| Crystal | Symmetry | Functional | High-frequency dielectric constant | Lowest Γ-point optical vibrational wavenumber [cm^-1] | Highest zone-centre vibrational frequency including the LO shift [cm^-1] |
|---|---|---|---|---|---|
| Ba2LaAgTi4O12 | Amm2, orthorhombic | r2SCANh | 5.41 | -35 | 834 |
| K2Hf3O6(O2) | P2_1/m, monoclinic | r2SCAN0 | 2.71 | 70 | 964 |